Simulation summary

formula; space group; case; method; remark; result
H interstitial near the Ge(111) interface with GeO₂; -; d = 5.8 Å from interface 1 into a-GeO₂, bonding: 1 O (q = +1), 1 O (q = -1); TASK; "one site in one model; shallow levels aren't counted; includes a wider rearrangement of the stack; the H stays a proton, with its electrons on the stack's own atoms; its depth differs with its charge"; "energetically favored charge state with E_F at the VBM of germanium 1 e; q(E_F = E_C), Ge -1 e"
the reaction Ru(dmpd)2* → Ru(CH3C(CH)CHC(CH2)CH3)(dmpd)* + H* on Ru(0001) precovered with 7.5 CO per nm²; -; 1.59 nm² cell, dmpd: 2,4-dimethylpentadienyl; harmonic transition-state theory on optB88-vdW//rev-vdW-DF2; "the same calculation in rev-vdW-DF2 missed its lab check on clean surfaces' barriers; may be too fast, as any rise to the separated fragments isn't counted"; "log10 k_fwd (s⁻¹) at 200 °C 4.6; log10 k_fwd (s⁻¹) at 300 °C 6.0; log10 k_fwd (s⁻¹) at 400 °C 7.0"
amorphous InGaZnO4 with 6.9 OH per nm²; -; "band of the Si-Cl stretch of Cl bonded to Si (mixed with the skeletal bend at Si bonded to Cl, two O and Si; the lower in wavenumber of 2 such; one mode per cell) at the reacting site after the step O-H* + O-Si(SiCl3)Cl2* → (O)2Si(SiCl3)Cl* + HCl (earlier: Si2Cl6 binds at O-H and loses Cl as HCl; SiCl3 = trichlorosilyl), 1.2 nm² cell"; r2SCAN+rVV10; "not checked against measurements; one small patch, and a learned potential made the glass; the product may have lower forms"; out-of-plane IR intensity per cell 1.6 km/mol
adsorbed SiH₃CH₃ splitting into adsorbed CH₃ and adsorbed SiH₃ on the Si-terminated (101̄2) facet of TaSi₂, precovered with 3.9 N(CH₃)₂ nm⁻²; -; in-plane cell area 1.53 nm²; harmonic transition-state theory on rev-vdW-DF2; "this method missed its lab check on clean surfaces' barriers; the layer rearranges into a higher form than its reference, and a lower one may exist; only an estimate, as no saddle converged"; log10(s_r) at 300 °C, with s_r the reactive sticking coefficient without blocking by the layer -22.4
In-Ga-Zn oxide (amorphous, 5:1:6 metal atomic ratio); -; "O atom (neighbours In at 2.09 Å (which has 6 O), In at 2.12 Å (3 O), In at 2.17 Å (6 O); 3.52 Å from the defect) at an O vacancy with one H 2.7 Å away (charge -1; as H on metal; the missing O was bonded to 2 In and 2 Zn; the metals nearest to the vacant site are In at 1.7 Å, Zn at 1.9 Å, In at 2.0 Å, Zn at 2.7 Å and Ga at 3.6 Å)"; HSE06 on r2SCAN geometries; "such values missed their lab check; a learned potential made the glass; it may ionize in a larger cell; metals trap two of the electrons, and in HSE06 such forms are almost never as stable as charge +1"; "C_Q (e²qQ/h) of ¹⁷O 4.67 MHz; quadrupolar asymmetry 0.24"
amorphous Si2N2O; -; reaction Si-N + CH3OH → Si-OCH3 + H-N of one molecule with one Si-N bond, at one 1.75 Å bond picked as typical, with the attacked Si bonded to 1 O and 3 N, and the leaving N to 3 Si at angles of 87° and 134° to the bond; r2SCAN+rVV10; "this method missed its lab check on reaction energies; a learned potential made the glass; other bonds change too; the attacked bond doesn't fully break"; reaction energy relative to the gas-phase molecule and the pristine glass (negative = exothermic) 1.77 eV
PtSSe-on-GaS bilayer, AbbA CaB stacked, with the PtSSe layer ordered S-Pt-Se upward; -; stacking listed bottom to top, anions in uppercase, layers strained to a common in-plane lattice constant; optB86b-vdW; not checked against measurements; "Δφ (electrostatic potential in vacuum, above minus below) 597.7 mV; rigid-layer shear (C) mode frequency 16.8 1/cm; interlayer breathing frequency ω_LB in the rigid-layer model 29.3 1/cm"
Br loss from MoBr₄* to give MoBr₃* and Br* on the Si-terminated (110) facet of Mo₃Si already carrying 8.9 Si adatoms per nm²; -; in-plane cell area 1.35 nm²; harmonic transition-state theory on optB88-vdW//rev-vdW-DF2; "the same calculation in rev-vdW-DF2 missed its lab check on clean surfaces' barriers; an adsorbed state may be short-lived; the saddle has no imaginary mode on a rigid slab; may be too fast, as any rise to the separated fragments isn't counted"; "log10 k_fwd (s⁻¹) at 200 °C 12.3; log10 k_fwd (s⁻¹) at 300 °C 12.3; log10 k_fwd (s⁻¹) at 400 °C 12.3"
InGaZnO4 (R3m) with V on 11.1% of the Ga sites (1.4×10²¹ cm⁻³); -; crystal with Ga and Zn in separate layers, periodic array of neutral dopants, at the undoped r2SCAN lattice, site symmetry m, no spin-orbit coupling; HSE06 on r2SCAN geometries; "not checked against measurements; another form is close in energy, and other methods may prefer it"; "theoretical VBM-referenced mean energy of the in-gap impurity band (IB) for majority spin 1.51 eV; theoretical E_min − E_VBM for the majority-spin impurity band in the gap 1.48 eV; theoretical upper limit of the majority-spin band of impurity gap states above the valence-band maximum (VBM) 1.53 eV; in-gap impurity band filling (majority spin) 100 %; proportion of the impurity-induced majority-spin gap states residing on vanadium 76 %; projection of the spin-up (majority) in-gap impurity band onto the atoms adjacent to V 15 %"
GaSb; #216; Ga vacancy at the Ga-core 30° Shockley partial, Burgers vector 1/6⟨112⟩, line along ⟨110⟩, glide plane (111), core structure: glide set, with its core atoms paired along the line, one defect per 17.3 Å of line; r2SCAN meta-GGA; "this method missed its lab check in Si; includes the potential of a charged line, which depends on the cell"; "binding energy to the dislocation (positive = attractive) at a Fermi level 0.09 eV above the VBM 1.04 eV; binding energy to the dislocation (positive = attractive) at a Fermi level 0.36 eV above the VBM 0.68 eV"
fluorinated (1̄11) surface of monoclinic HfO₂, carrying 18.3 F per nm², after 4.6 exchanges per nm², each of an O for 2 F; -; one impact of a neutral 50 eV Ar atom, normal incidence, aimed 0.1 Å from the highest Hf atom, on a line passing 1.35 Å from F 1.2 Å above the top and 1.67 Å from F 1.0 Å above the top, slab at 0 K, at the moment of greatest force on the projectile; PBEsol on r2SCAN geometries; "not checked against measurements; one trajectory, not a mean"; potential energy relative to the slab at rest and the projectile at infinity 32.93 eV
hydroxylated m-ZrO₂(1̄11) slab with 4.5 bridge-bonded OH per nm² of surface; -; C atom (bonded to 3 H and C) of intact adsorbed MeCHO, surface concentration Γ = 0.75 nm⁻²; r2SCAN ΔSCF on r2SCAN+rVV10 geometries; "its lab check passed, but had no case like this; a bond of the surface opens"; C 1s BE (vs. E_vac of the adsorbate-free surface, one-point calibration to experiment) 289.90 eV